Computed values

Compound & Space group & Case & Theory & Remark & Result \\
\hline
MoSe4W & P-6m2 & - & DFT-LDA & - & formation energy from the elements -0.7 eV atom⁻¹ \\
CSi3 & P-3m1 & +1% [11-20] uniaxial strain & HSE & without LO-TO splitting & highest Γ-point phonon frequency 777 cm⁻¹ \\
K2NaBi & P63/mmc & - & GGA-PBEsol & - & isotropic shear modulus μ (Hill approximation) 8.84 GPa; Young's modulus (Voigt–Reuss–Hill average) 21.80 GPa; C11 28.50 GPa; C12 8.96 GPa; C13 5.81 GPa; C33 25.05 GPa \\
SiV2 & I4/mcm & same cell size and shape as Mo2Si & r²SCAN & without LO-TO splitting & highest Γ-point phonon frequency 465 cm⁻¹ \\